Simulation summary

amorphous GaZnO_x (Ga/Zn = 5/1), Ga atom (with a share of the trapped electrons; neighbours O at 1.89, 1.94 and 2.00 Å; nearest metal Ga at 2.41 Å; 2.54 Å from the defect) at interstitial H (charge -1; as a hydroxyl; nearest metals Zn at 2.5 Å, Ga at 2.5 Å, Ga at 2.6 Å, Ga at 2.6 Å and Ga at 2.8 Å) by LAK on r²SCAN geometries (remark: such values missed their lab check; a learned potential made the glass; metals trap two of the electrons) => quadrupole coupling C_Q of ⁷¹Ga -30.5 MHz, field-gradient asymmetry η 0.41
amorphous GaZnO_x (Ga/Zn = 1/1), Ga atom (bonded to 4 O; 3.77 Å from the defect) at an O vacancy (charge 0; the missing O was bonded to 2 Ga and 1 Zn; nearest metals Ga at 1.5 Å, Ga at 1.7 Å, Zn at 2.5 Å, Ga at 3.5 Å and Ga at 3.8 Å) by LAK on r²SCAN geometries (remark: such values missed their lab check; a learned potential made the glass) => quadrupole coupling C_Q of ⁷¹Ga 15.1 MHz
amorphous In-Ga oxide (In:Ga = 1:5), Ga atom (bonded to 4 O; 3.84 Å from the defect) at an O vacancy holding one H (charge -1; as H on metal; the missing O was bonded to 3 Ga; nearest metals Ga at 2.0 Å, Ga at 2.2 Å, Ga at 2.2 Å, Ga at 3.4 Å and In at 3.5 Å) by LAK on r²SCAN geometries (remark: such values missed their lab check; a learned potential made the glass; it may ionize in a larger cell; metals trap two of the electrons, and in HSE06 such forms are almost never as stable as charge +1; the sign means little, as η is near 1) => quadrupole coupling C_Q of ⁷¹Ga 13.9 MHz
amorphous Ga<sub>2</sub>O<sub>3</sub>, Ga atom (bonded to 6 O; 3.82 Å from the defect) at an O vacancy holding two H (charge +2; as one H on metal and a hydroxyl; the missing O was bonded to 3 Ga; nearest metals Ga at 1.8 Å, Ga at 1.8 Å, Ga at 2.3 Å, Ga at 2.9 Å and Ga at 3.3 Å) by LAK on r²SCAN geometries (remark: such values missed their lab check; a learned potential made the glass; the sign means little, as η is near 1) => quadrupole coupling C_Q of ⁷¹Ga -12.9 MHz
amorphous In-Ga-Zn-O (In:Ga:Zn = 1:4:1), Ga atom (bonded to 5 O; 3.58 Å from the defect) at an O vacancy with one H 2.6 Å away (charge -1; as H on metal; the missing O was bonded to 1 In and 2 Ga; the metals nearest to the vacant site are Ga at 1.4 Å, In at 1.9 Å, Ga at 2.1 Å, Zn at 3.1 Å and Ga at 3.4 Å) by r²SCAN (remark: such values missed their lab check; a learned potential made the glass; metals trap two of the electrons, and in HSE06 such forms are almost never as stable as charge +1) => quadrupole coupling C_Q of ⁷¹Ga -27.2 MHz, field-gradient asymmetry η 0.68
amorphous InGaO_x (In/Ga = 1/2), Ga atom (bonded to 4 O; 2.33 Å from the defect) at interstitial H (charge -1; as H on metal; nearest metals In at 1.8 Å, Ga at 2.3 Å, Ga at 2.5 Å, In at 3.0 Å and In at 3.1 Å) by HSE06 on r²SCAN geometries (remark: such values missed their lab check; a learned potential made the glass; usually not the lowest form at this charge) => quadrupole coupling C_Q of ⁷¹Ga 15.0 MHz
amorphous GaZnO_x (Ga/Zn = 2/1), Ga atom (bonded to 4 O at 1.82 to 1.88 Å) (the 4th highest in coupling of 4 such), melt-quench model no. 3, without defects by r²SCAN (remark: such values missed their lab check; a learned potential made the glass) => quadrupole coupling C_Q of ⁷¹Ga -14.6 MHz, field-gradient asymmetry η 0.82